| formula | symmetry | case | functional | remark | ionisation energy [eV] | experiment |
|---|---|---|---|---|---|---|
| ordered Al0.5In0.25Ga0.25Te0.25Se0.75 | Cm, No. 8 | two-dimensional (2D) nanosheet, 4 layers | LDA | doubtful | 5.76 | - |
| quartz (SiO2) | P3121, No. 152 | (0001) surface, 9.2 Å film | PBE0@PBE | - | 10.17 | SiO2 (amorphous): ionisation energy = 9.4 eV |
| ordered Ga0.6In0.4Sb(11-20) slab | R3m, No. 160 | 4.4 Å film | LDA | - | 4.92 | - |
| CuPt-ordered GaP0.5As0.5(11-20) slab | - | 7.8 Å film | r²SCAN | - | 5.43 | - |
| NaHS(1 1 0) slab | P21/m, No. 11 | 8.7 Å film | HSE | - | 5.73 | - |
| ZnSiP2 | R3m | (11-20) surface, 3.8 Å film | GGA-PBEsol | - | 5.87 | - |
| GeS | - | neutral Ge vacancy (V_{Ge}) in a sheet, 32-atom cell | HSE03 | - | 5.51 | - |
| skippenite (Bi2Se2Te) | R-3m | sheet, 2 layers | PBE+D3(BJ) | - | 5.50 | - |
| InBi2SbTe6 | - | two-dimensional (2D) nanosheet | HSE06@PBE | doubtful | 5.54 | - |
| ordered Mg0.5Zn0.5O(0 1 0) slab | Cm, No. 8 | 6.5 Å film | HSE06@PBE | - | 7.15 | - |
| ordered GaSe0.5S0.5 | - | neutral Se vacancy (V_{Se}) in a sheet, 48-atom cell | AM05 | - | 5.38 | - |
| monoclinic HfO2(0 1 0) slab | P21/c, No. 14 | 7.7 Å film | r²SCAN | - | 3.88 | - |
| Sn3HfS8 | P-3m1, No. 164 | two-dimensional (2D) nanosheet, 3 layers | rev-vdW-DF2 | - | 6.99 | - |
| monoclinic ZrO2(0 1 0) slab | - | 10.4 Å film | LDA | - | 3.93 | - |
| 2H-SnS2 | - | two-dimensional (2D) nanosheet, 2 layers | r2SCAN+D3(BJ) | - | 7.05 | SnS2 (P-3m1): ionisation energy = 6.44 eV (single crystal, 300 K, slight surface contamination, possible band bending, XPS) |
| GeSi2N4(0 1 0) slab | P21/m, No. 11 | 5.9 Å film | PBE+D3 | - | 6.19 | - |
| alpha-quartz GeO2(0001) slab | - | 7.5 Å film | LDA | - | 8.47 | - |
| SrH2 | - | (111)-oriented film, about 10 Å thick | HSE | - | 4.76 | - |
| ZnHg2SeTe2(1 0 0) slab | Imm2, No. 44 | 6.6 Å film | GGA-PBEsol | - | 5.04 | - |
| Si3H | P-3m1, No. 164 | two-dimensional (2D) nanosheet, 2 layers | HSE06@PBE | - | 4.96 | - |
| beta-BaZn2As2 | I4/mmm | (101) surface, 7.8 Å film | GGA-PBEsol | - | 4.49 | - |
| ordered Sn0.5Si0.5O2(1 1 0) slab | C2221, No. 20 | 15.4 Å film | LDA | - | 8.58 | - |
| GaN(10-10) slab | - | 5.5 Å film | r²SCAN | - | 5.99 | GaN (P63mc): ionisation energy = 7.5 eV (p-type; sum of electron affinity and band gap) |
| WMnO4(0 0 1) slab | P2/c, No. 13 | 5.0 Å film | GGA-PBEsol | - | 5.81 | - |